With DFT-r2SCAN, we obtain for ordered CdS0.4Se0.6 (R3m, rhombohedral) a formation energy per atom of -0.8 eV per atom.

Calculations on CdZnSi2P4 (I-4, tetragonal) with SevenNet-l3i5 (machine-learned potential) yield a formation energy per atom of -0.3 eV per atom.

With DFT-r2SCAN, we obtain for AgCuGa2Se4 (I-42m, tetragonal) a formation energy per atom of -0.5 eV per atom.

With DFT-r2SCAN, we obtain for ScGaAl2N4 (Pmm2, orthorhombic) a formation energy per atom of -1.4 eV per atom.

With SevenNet-l3i5+D3(BJ) (machine-learned potential), we obtain for Sr2LaTaO6 (R-3) a formation energy per atom of -3.2 eV per atom.

With DFT-r2SCAN, we obtain for Sc2TiNbGe2 (P-4m2) a formation energy per atom of -0.8 eV per atom.

Calculations on Cs2TlInI4 (P2/m) with DFT (LDA) yield a formation energy per atom of -1.3 eV per atom.

With DFT (LDA), we obtain for Al3B2As5 (Imm2) a formation energy per atom of -0.2 eV per atom.

Calculations on Cr3Si-type Mo3Al with DFT (LDA) yield a formation energy per atom of -0.3 eV per atom.

Calculations on HfTa3C4 (Cmmm, orthorhombic) with DFT-HSE06 yield a formation energy per atom of -0.9 eV per atom.

With LAK, we obtain for CoNi2Ga3 (P4/mmm, tetragonal) (remark: doubtful: it includes the strain energy of another functional's geometry) a formation energy per atom of -0.2 eV per atom.

With MACE-MPA-0 (machine-learned potential), we obtain for LaIrH6 (R-3m, rhombohedral) a formation energy per atom of -0.6 eV per atom.